| formula | symmetry | functional | calculated least direct gap [eV] | calculated band gap with spin-orbit coupling [eV] |
|---|---|---|---|---|
| Ni2VRe2SbO14 | P3 | r2SCAN+U+rVV10 | 1.77 | 1.61 |